Simulation summary

When Zn4SiGe3O12 (Cm) is calculated with r2SCAN (remark: doubtful: the cell and its end members may not have kept one structure), the ZnSiO3–ZnGeO3 mixing energy (Ibam endmembers as reference) is 1.371 meV atom⁻¹.